{"formula": "monoclinic zirconia", "observed": "thermal conductivity = 7.1 W/(m K) (monoclinic, ceramic, 298 K, undoped)", "xc": "DFT (PBEsol)", "lowest optical phonon at the zone centre (negative if imaginary) [cm⁻¹]": 106.2, "mean lattice thermal conductivity at 300 K [W/(m K)]": 10.60, "mean lattice thermal conductivity at 300 K with a single isotope of each element [W/(m K)]": 10.71}
{"formula": "TaNb2Au6In3", "sg": "Cmmm", "xc": "PET-OMAD-S (machine-learned potential)", "lowest optical phonon at the zone centre (negative if imaginary) [cm⁻¹]": 53.94}
{"formula": "half-Heusler TiCoAs", "sg": "No. 216", "xc": "DFT (r2SCAN)", "lowest optical phonon at the zone centre (negative if imaginary) [cm⁻¹]": 255.0, "mean lattice thermal conductivity at 300 K [W/(m K)]": 34.30, "mean lattice thermal conductivity at 300 K with a single isotope of each element [W/(m K)]": 35.23}
{"formula": "CdHgZn2S4", "sg": "No. 8", "xc": "SevenNet-0 (machine-learned potential)", "lowest optical phonon at the zone centre (negative if imaginary) [cm⁻¹]": 35.96}
{"formula": "SrZn2AlGe", "sg": "No. 107", "xc": "PET-OMAD-S (machine-learned potential)", "lowest optical phonon at the zone centre (negative if imaginary) [cm⁻¹]": 65.56}
{"formula": "FrGaO2", "sg": "No. 122", "case": "at the lattice parameters of FrInO2", "xc": "DFT (r2SCAN)", "remark": "doubtful", "lowest optical phonon at the zone centre (negative if imaginary) [cm⁻¹]": 14.81}
{"formula": "γ-gallium selenide", "sg": "No. 160", "case": "+2% strain along [1-100], no Poisson relaxation", "xc": "rVV10", "lowest optical phonon at the zone centre (negative if imaginary) [cm⁻¹]": 54.08}
{"formula": "Rb2SCl4I2", "sg": "No. 139", "xc": "DFT (r2SCAN)", "lowest optical phonon at the zone centre (negative if imaginary) [cm⁻¹]": 15.45}